Computed values

| Crystal | Space group | System | Functional | Remark | Result |
|---|---|---|---|---|---|
| ZnInGaO4 | R3m | S on O's site, on the 3a site with 1 Ga + 3 Zn neighbours at a mean 1.98 Å, with the pure elements as reservoirs | rev-vdW-DF2 with HSE06 band edges | not checked against measurements | defect formation energy at mid-gap 2.79 eV; thermodynamically stable charge state at EF = E_VBM + Eg/2 0.00 e |
| bare Ir(111) surface | - | C atom (bonded to 2 H and 2 C; C-C 1.51 to 1.52 Å) of intact adsorbed BuSH, surface concentration Γ = 0.98 nm⁻² | r²SCAN on r²SCAN+rVV10 geometries | - | C Bader charge (ground state) 0.05 e; Bader charge on C in the core-hole state, including the charge of the hole -1.07 e; core-hole-induced increase in the adsorbate's Bader electron count (overestimates CT) 0.43 |
| rock-salt ScBi | Fm-3m | r2SCAN-relaxed structure | PBEsol + Boltzmann transport with a constant mean free path | the same calculation in r2SCAN missed its lab check; without dispersion, so weakly bound layers or chains may lie too far apart; the mean Hall coefficient's sign depends on the scattering that is assumed | weak-field ordinary Hall coefficient at 295 K -4.96 ×10⁻¹⁰ m³/C |
| gaseous OsOF4 | - | name: tetrafluorooxoosmium | r²SCAN-D4//ωB97X-D3(BJ) | - | relative electronic energy of the triplet (singlet = 0) 0.32 eV |
| otherwise H-covered (000-1) surface of 4H-SiC | - | reaction SiCl2(g) + CH3* → CH2(SiHCl2)* (insertion in a surface bond) at a surface C atom, neighbouring C atom carrying H, lateral cell area 0.98 nm² | RPBE//r²SCAN+rVV10 | not checked against measurements | binding energy before reaction (negative if bound) 0.12 eV; energy change on going from the separated reactants to the product -0.73 eV |
| HfO2 in the polar orthorhombic Pca2_1 structure with Y replacing 3.12% and Sc replacing 3.12% of the cations, charge-balanced by vacancies on 1.56% of the O sites | - | fully relaxed, one Hf30YScO63 special quasirandom structure (SQS), single-domain, x_1 along the long axis and x_3 along P, with P referenced to fluorite | r²SCAN+rVV10 | not checked against measurements | stiffness tensor element c11 393 GPa; stiffness tensor element c22 402 GPa; stiffness tensor element c33 400 GPa; stiffness tensor element c23 133 GPa; stiffness tensor element c13 120 GPa; stiffness tensor element c12 155 GPa |
| monoclinic ZrO2 | - | Ge dopant on a Zr site, charge +1, spin 1/2, about C1 symmetry, nucleus: Ge with 6 O at 1.85 to 2.18 Å, part of the defect, 2.88 Å from the atom with the most spin | HSE06 | - | e²qQ/h of ⁷³Ge -23.0 MHz; EFG asymmetry parameter η 0.06; spin density integrated over the atom's Voronoi cell -0.003 electrons; p-orbital spin population in the atom's PAW sphere -0.002 electrons; atomic d spin population ρd (PAW sphere) -0.001 electrons |
| wurtzite GaN | - | P dopant on a N site adjacent to a Ge dopant on a Ga site, charge +1, atom: N with 1 Ge at 1.88 Å and 3 Ga at 1.96 to 2.00 Å, 1.9 Å from the defect | r²SCAN ΔSCF | such values missed their lab check | N 1s core-level shift (CLS) referenced to the ideal bulk crystal 0.89 eV; initial-state component of the nitrogen 1s XPS chemical shift, referenced to the defect-free host 0.96 eV; final-state relaxation contribution to the N 1s BE shift from the perfect-lattice value -0.07 eV |
| Si DB backed by three N atoms near the interface of Si3N4 with the polar faces of GaN | - | 5.1 Å into the amorphous Si3N4 from interface 2, the N face, (000-1), of GaN against Si3N4, total charge 0, reaction: Si• + HF → Si-F + H | r²SCAN+rVV10 | one path at one site in one model; not checked against measurements | FS energy referenced to the separated reactants, neutral dangling bond and gas-phase HF -0.86 eV; E(separated products) − E(separated reactants) -0.78 eV |
| amorphous phase of AlN | - | reaction Al-N + NH3 → Al-NH2 + H-N of one molecule with one Al-N bond, for one 1.84 Å Al–N linkage taken as typical, its attacked Al having 4 bonds to N and its outgoing N bridging 4 Al at 85°, 126° and 129° to the linkage | PBE0-D3(BJ) on r²SCAN+rVV10 geometries | the same calculation in r2SCAN+rVV10 missed its lab check on reaction energies; a learned potential made the glass; other bonds change too; the search is unsure in glasses with a metal; the attacked bond doesn't fully break; includes a lasting rearrangement of the glass | E(product) − E(empty glass) − E(free molecule) 1.57 eV |
| the aqueous equilibrium [Hf(OH)2(H2O)6]²⁺ + NO3⁻ + H⁺ ⇌ [Hf(NO3)(OH)(H2O)5]²⁺ + 2 H2O | - | ligand, in any protonation state: nitrate | ωB97M-V/SMD//B3LYP-D4 with no outer waters and a literature proton hydration energy | not checked against measurements, and ωB97M-V/SMD's mean absolute error on binding constants is 8.1 log units | decadic logarithm of Keq at 25 °C 1.2; standard molar Gibbs energy of reaction at 25 °C -6.7 kJ mol⁻¹ |
| CHCHCC(a) → C2H2(a) + C2(a), IrAl(110), Al/Ir termination | - | - | rev-vdW-DF2 | this method missed its lab check | Ea from the adsorbed reactant 1.35 eV |
| gaseous PtCl3 | - | name: platinum trichloride | PBE0-D3(BJ)//ωB97X-D3(BJ) | not checked against measurements | vertical IP 10.19 eV; adiabatic ionization energy 9.86 eV; vertical EA 3.86 eV; AEA 4.02 eV; vertical electron detachment energy of the anion 4.14 eV |
| Mo(321) slab with a CH2CHCH2 adsorbate layer | - | 1.11 nm² surface supercell | optB88-vdW//rev-vdW-DF2 | - | mean energy of formation per adsorbate from CH4(g) and H2(g) at 6.3 per nm² 2.36 eV; mean energy of formation per adsorbate from CH4(g) and H2(g) at 7.2 per nm² 2.54 eV |
| vacuum-separated Hf0.5Zr0.5O2 (001) slab containing 6 cation layers and constructed from the monoclinic structure (space group P21/c) | - | alternating Hf/Zr layers, 1 substitution(s) of 2 Cl for one O per 27 Å² cell on each side | LDA on r²SCAN+rVV10 geometries | not checked against measurements | γ_surf (mean of both faces, relative to the crystal and free HCl and H2O at 0 K) 0.7 J/m²; energy measured from bulk monoclinic (P21/c) and reservoirs of free HCl and H2O at 0 K 182.2 meV per cation; polymorph energy of the bulk from which the slab was cut, measured from the monoclinic (P21/c) bulk 0.3 meV per cation; total-energy change per oxygen atom of the bare film replaced by 2 Cl, with uptake of HCl and release of H2O (exothermic if negative) -2.073 eV; unsigned vacuum potential jump ΔV_vac between opposite faces 0.37 eV |
| free-standing brookite TiO2(100) slab with 6 cation layers | - | +2% biaxially strained bare slab, indexed to a 9.2 × 5.4 × 5.1 Å cell | r²SCAN+rVV10 | not checked against measurements | interlayer separation Δz between cation planes 1 and 2 (plane 1 at the surface, two-face average) 2.214 Å; interlayer separation Δz between cation planes 2 and 3 (plane 1 at the surface, two-face average) 2.181 Å; interlayer separation Δz between cation planes 3 and 4 (plane 1 at the surface, two-face average) 2.281 Å |
| gaseous TiF2(NH3) | - | name: amminedifluorotitanium | ωB97M-V//ωB97X-D3(BJ) | not checked against measurements; spin-contaminated | vertical EA 0.18 eV; AEA 0.26 eV; vertical electron detachment energy of the anion 0.27 eV |
| amorphous Ga2O3 | - | O atom (bonded to 4 Ga; 3.23 Å from the defect) at an O vacancy (charge 0; the missing O was bonded to 4 Ga; nearest metals Ga at 1.4 Å, Ga at 2.0 Å, Ga at 2.1 Å, Ga at 2.2 Å and Ga at 3.4 Å) | r2SCAN | not checked against measurements; a learned potential made the glass; with the core hole its sign may differ | initial-state O 1s core-level binding energy shift relative to the O average in the defect-free film 0.31 eV; initial-state O 1s core-level binding energy shift relative to the same atom in the defect-free structure 0.00 eV |
| the aqueous cleavage of the Si-O bond of Si(OH)3-OSi(OH)3 (a cluster model of SiO2) by OH⁻ with N(CH3)4⁺ | - | 3 further explicit waters, etchant at 1 mol/L, its parts already together, associative path | ωB97M-V/SMD//B3LYP-D4 | this method missed its lab check | reactant complex (RC) electronic energy relative to infinitely separated reactants -117.0 kJ mol⁻¹; TS1 electronic energy relative to infinitely separated reactants (Si-O bond forming, 2 H transfers) -56.3 kJ mol⁻¹; ΔEel(separated reactants → intermediate adduct) -103.3 kJ mol⁻¹; second-step (Si–O bond scission) transition-state electronic energy relative to the reactants at infinite separation -77.9 kJ mol⁻¹; ΔEel(separated reactants → product complex) -104.5 kJ mol⁻¹ |
| otherwise H-covered Si(001)-2×1, with one Sb atom just under the site | - | reaction SiHCl3(g) → SiHCl2* + Cl* (dissociative adsorption) at the two atoms of one dimer (bare Si and bare Si), 2.36 nm² cell | transition-state theory on r²SCAN+rVV10 | this method missed its lab check on barriers; a lower path may exist | log10[k(800 °C)/s⁻¹], starting from the adsorbed state 10.6; log10[k(1000 °C)/s⁻¹], starting from the adsorbed state 10.9 |
| gas-phase ion-pair formation e⁻ + Ta(NtBu)Br3 → Ta(NtBu)Br2⁺ + Br⁻ + e⁻ | - | - | r²SCAN-D4//ωB97X-D3(BJ) | not checked against measurements | thermodynamic energy threshold E_thr at 0 K 8.50 eV |
| CH3C(O)O* + O* → CH2C(O)O* + OH* on Ru(10-11) | - | - | harmonic transition-state theory on r²SCAN+rVV10//rev-vdW-DF2 | the same calculation in rev-vdW-DF2 missed its lab check on barriers | lg(kf/s⁻¹) at 200 °C, site-normalised, unit coverages -2.1; lg(kf/s⁻¹) at 300 °C, site-normalised, unit coverages 0.2; lg(kf/s⁻¹) at 400 °C, site-normalised, unit coverages 1.9; log10 of the reverse rate coefficient in s⁻¹ per surface site at 300 °C, for unit coverages of the reacting species 3.4 |
| initially bare bixbyite In2O3(111) surface at an adsorbed HCl coverage of 6.8 nm⁻² | - | surface unit cell of 1.78 nm² | r²SCAN+rVV10 | a rebuilt layer, which a real surface needn't reach | vacuum level shift relative to the unmodified surface, referenced to the electrostatic potential deep in the slab 1.41 eV |
| gaseous MnO2Cl | - | name: chlorodioxomanganese | B2GP-PLYP-D3(BJ)//ωB97X-D3(BJ) | not checked against measurements; a ground state's spin is unsure; spin-contaminated | vertical EA 3.33 eV; vertical electron detachment energy of the anion 3.74 eV |
| gaseous CoCl | - | - | ωB97M-V//PBE0-D3(BJ) | - | electronic ground-state spin multiplicity 3 |
| bare α-Al2O3(0001) | - | C atom (in C2H5; bonded to 2 H and C, and to Al of the surface; one of 2 alike) of reacted AlEt3 (split into C2H5Al (on O) and 2 × C2H5 (on Al)), coverage 0.73 per nm² | r²SCAN+rVV10 | other products may be lower | length of the shortest carbon–hydrogen bond 1.09 Å; longest C–H bond 1.10 Å; r(C-C) 1.54 Å; d(C–Al_surf) 1.96 Å; Δz above the uppermost heavy atom of the adsorbate-free surface 2.5 Å |
| Zr-doped o-HfO2 (Pca2₁) at 50% of the cation sites, with the dopants layered in successive adjacent cation planes perpendicular to a | - | supercell of Hf16Zr16O64, σij = 0 for all components | LDA | not checked against measurements | ⟨ε∞⟩ 5.33 |
| w-GaN(0001) capacitor (Ta(110) electrodes, shorted, V = 0) | - | 8 cation planes thick, bcc Ta strained to fit the film, single domain | PBEsol on r²SCAN+rVV10 geometries | the same calculation in r2SCAN+rVV10 missed its lab check; an interface reacted; carriers spilled into the film in r2SCAN+rVV10, so barriers and fields reflect a pinned band edge, not the interface; includes any change in the interface's bonding | ΔφBn on switching P from pointing toward the electrode to pointing away from it -1.29 eV |
| gas-phase dissociative electron attachment e⁻ + SiMe2(NHMe) → SiMe2⁻ + NHMe | - | - | ωB97M-V//ωB97X-D3(BJ) | not checked against measurements | thermodynamic energy threshold E_thr at 0 K 2.71 eV |
| Ca-Zr co-doped wurtzite AlN with 25% Ca and 25% Zr on the cation sites | - | zero external stress, single Al24Ca12Zr12N48 SQS cell, lowest-lying free (unconstrained) switching path found, 48-f.u. cell | HSE06 on r²SCAN+rVV10 geometries | not checked against measurements | ΔEsw (switching barrier) 32.3 meV per formula unit |
| an isolated pair of neutral Cd and Lu atoms | - | lowest electronic state found, relative to the separate atoms | scalar-relativistic ωB97M-V | not checked against measurements | potential energy of interaction with the atoms 1.5 Å apart 31.65 eV; potential energy of interaction with the atoms 1.6 Å apart 21.84 eV; potential energy of interaction with the atoms 1.8 Å apart 10.83 eV; potential energy of interaction with the atoms 2 Å apart 5.408 eV; potential energy of interaction with the atoms 2.2 Å apart 2.556 eV; potential energy of interaction with the atoms 2.4 Å apart 1.049 eV |
| Sn-for-Nb substitution at a (11-20)-plane 180° domain wall in the R3c phase of LiNbO3 | - | Y-wall, charge state -1, defect site (0.5, 0.5, 0.5) in rhombohedral coordinates of the non-polar reference structure, 82 Å² wall area per defect | r²SCAN+rVV10 | not checked against measurements; uncorrected for its images' field, which can attract the wall | Eb to the domain wall (positive if attractive) 0.165 eV; abs(E_domain 1 − E_domain 2) of the defect 0.001 eV |